Crystal, Symmetry, Case, Theory, Remark, Result
"dehydrated amorphous SiO2 with strained, exposed Si sites and 1.4 free OH/nm²", -, "O atom (bonded to H and C; donating an H bond to O) of intact adsorbed CF3COOH, coverage 0.69 per nm²", r2SCAN on r2SCAN+rVV10 geometries, "one small patch, and a learned potential made the glass; the surface is metastable, as it has a lower form; at best metastable, as a reacted form is lower; less sure, as electrons probably drifted into a level that the hole pulls down", "final-state Bader charge of O, including the core-hole charge -0.73 e; Bader electron gain ΔN of the adsorbate in response to core ionization (overestimates the transferred charge) 0.19"
ZnF2(H2O)4(aq) = ZnF2(OH)(H2O)⁻ + 2 H2O + H⁺, -, -, PBE0-D3(BJ)/SMD//B3LYP-D4 with 12 explicit outer waters, the same calculation in ωB97M-V/SMD missed its lab check; the method's mean absolute error on like measurements is 2.2 log units, pK_a at 25 °C 6.7
gas-phase reaction SiMe3(SiMe3) → SiMe3 + SiMe3, -, -, CCSD(T)//PBE0-D3(BJ), -, DH_298 (bond dissociation enthalpy) 331.1 kJ mol⁻¹
Zr on Cl's site in free-standing monolayer ZrNCl (β), -, -, HSE06, depends on the cell's size; not checked against measurements, formation energy when neutral (from hcp Zr and Cl2 gas) 6.31 eV
the reaction Sc(CH3C(O)CHC(CH2)O)(acac)* → Sc(acac)* + CH3C(O)CHC(CH2)O* on Al/Sc-terminated Al3Sc(111), -, acac: acetylacetonate, r2SCAN+rVV10//rev-vdW-DF2, the same calculation in rev-vdW-DF2 missed its lab check, forward activation barrier from the adsorbed reactant 2.10 eV
IGZO, #10, "Ga-site vacancy complexed with Sn substituting for Ga (V_Ga–Sn_Ga), Ga and Zn ordered in rows, charge -1, spin 1/2, about C1 symmetry, nucleus: Sn with 5 O at 1.94 to 2.06 Å, part of the defect, 4.01 Å from the atom with the most spin", PBEsol on HSE06 geometries, this charge is never the stable one, net unpaired spin inside the atomic Voronoi polyhedron 0.000 electrons
Σ3 (11 11 -7)/(-1 -1 17)[1-10] asymmetric tilt grain boundary in fcc Cu, -, -, r2SCAN, -, minimum Cu-Cu distance 2.38 Å
Cl-decorated bcc W(110)/fcc Cu(111) interface (7 Cl atoms per nm²), -, "listed from the bottom up, matched at 14:18 surface cells, strained by up to 1.3%, each crystal's close-packed rows turned from the last one's by 6°", RPBE, the same calculation in r2SCAN missed its lab check; an idealized interface; the parted faces rebuild, work of separation along the weakest cleavage plane 0.33 J m-2
bare monoclinic HfO2(001), -, "ordered monolayer of the carboxylic acid C5H10O2 (R-COOH → RCOO* + H*, R = butyl, H* on a surface anion), 3.79 molecules per nm², 1 per cell", rev-vdW-DF2, this kind of calculation missed its lab check; includes a rearrangement of the surface, "z_max(molecules) − z_max(uncoated surface), excluding H atoms 4.5 Å"
clean (0001)-oriented α-Al2O3 surface, -, "surface Al atom (bonded to 3 O, and to C of the adsorbate; 0.4 Å above the adsorbate-free surface's top heavy atom) beside intact adsorbed pyrrole, coverage 0.73 per nm²", PBEsol ΔSCF on r2SCAN+rVV10 geometries, "its calibration, in a metal, may not carry over", "Al 2p3/2 binding energy (referenced to the vacuum level of the adsorbate-free surface, calibrated to one measured line) 78.23 eV"
V2AlC, P63/mmc, Si on V's site, optB86b-vdW on r2SCAN geometries, not checked against measurements, dissolution energy of Si with elemental bulk Si and V as reference states 2.73 eV
β-Si3N4, P63/m, "O on N's site, on the N site with 3 Si neighbours at a mean 1.73 Å, net spin 0 μB at charge +1 and 1 μB at charge 0", r2SCAN, "one charge is never the lowest (negative U); one vibration describes it poorly; such barriers missed their lab check, and real ones can be far lower", "classical barrier to hole trapping by the defect in charge state 0, from configuration-coordinate curves 0.22 eV"
PbTiO3 perovskite, -, "(001) film at -1% biaxial strain, space group Cm, pseudocubic axes a ≤ b, single domain at 0 K and fixed strain", PBEsol, "the same calculation in r2SCAN+rVV10 missed its lab check; functionals give different space groups; the field probably drives it into or near another form; the cell is polar, so this may be a frozen ferroelectric's response", out-of-plane dielectric constant between fields of ±1 MV/cm 206; out-of-plane ΔP at 1 MV/cm (stiffer polarity) 12.78 μC/cm2; electrostatic energy density stored at 1 MV/cm in the dielectrically stiffer direction along the film normal 5.96 J/cm³
H interstitial in amorphous In-Ga-Zn-O (In:Ga:Zn = 2:1:3), -, "28 sampled sites that can trap electrons, Fermi level at the conduction band minimum", HSE06, a learned potential made the glass, fraction of sites where charge state +1 has the lowest formation energy 100 %
"MoOCl4 on θ = 0.25 ML O (hcp hollows, 2×2) on Ru(0001)", -, "coverage 0.99 per nm², reacted: split into MoOCl3 (on O and Ru) and Cl (on Ru), 1 Mo-Cl bond opened", vdW-DF2, not checked against measurements; other products may be lower, "ΔE_ads, reactive, from the gas phase (exothermic < 0) -2.68 eV"
reaction Ir(Me-amd)* + H* → Ir* + HMe-amd* on Si-terminated IrSi(011) (axes b < a < c), -, "HMe-amd: N,N'-dimethylacetamidine, Me-amd: N,N'-dimethylacetamidinate", RPBE//rev-vdW-DF2, "the saddle is only one stage's, and another may be higher; a lower minimum lies just before the saddle; DFT didn't follow the whole path", reaction barrier referenced to the separately adsorbed reactants 1.05 eV